Cu5IrTi2 (space group C222) by DFT-PBEsol → resistivity at 300 K 39.5 μΩ cm
Ti2W2Ta (space group I4/mmm) by DFT-r2SCAN → resistivity at 300 K 52.7 μΩ cm
AgRh2Y3 (space group P4/mmm), keeping the Sc3Rh2Ag lattice by DFT-r2SCAN → resistivity at 300 K 13.0 μΩ cm
MoTaSi (space group P-62m) by DFT-PBEsol → resistivity at 300 K 56.3 μΩ cm
Sc3C (space group P63/mcm) by DFT-PBEsol → resistivity at 300 K 65.3 μΩ cm
W2SiP (space group P4mm) by DFT-r2SCAN → resistivity at 300 K 12.2 μΩ cm
PtIr2 (space group Immm), keeping the Ir2Ni lattice by DFT-PBEsol → resistivity at 300 K 4.5 μΩ cm
Nb2VCN2 (space group Amm2) by DFT-PBEsol → resistivity at 300 K 26.3 μΩ cm